Simulation summary

Calculations on hexagonal Co5 W1 [P-62m] with MACE-MPA-0 (machine-learned potential) yield an enthalpy of formation of 0.03 eV/atom.
With r²SCAN, we obtain for orthorhombic Co1 Ir2 W1 [Ama2] (remark: doubtful) an enthalpy of formation of -0.23 eV/atom.
With WC, we obtain for rhombohedral Al3 Ga1 Mg2 O8 [R3m] (remark: doubtful: it includes the strain energy of another functional's geometry) an enthalpy of formation of -2.84 eV/atom.
With r²SCAN, we obtain for orthorhombic As1 Ir1 Te1 [Pmn21] an enthalpy of formation of -0.48 eV/atom.
With HSE06, we obtain for orthorhombic C1 Si3 [Pmmn] (remark: doubtful: it includes the strain energy of another functional's geometry) an enthalpy of formation of 0.15 eV/atom.
Calculations on tetragonal Ca6 O1 S7 V1 [I4mm] with PBEsol yield an enthalpy of formation of -2.00 eV/atom.
With BEEF-vdW, we obtain for monoclinic Cu7 Ni3 [C2/m] (remark: doubtful: it includes the strain energy of another functional's geometry) an enthalpy of formation of 0.04 eV/atom.
With LDA, we obtain for Cu2HfSe3 [P21/m] (remark: doubtful: it includes the strain energy of another functional's geometry) an enthalpy of formation of -0.69 eV/atom.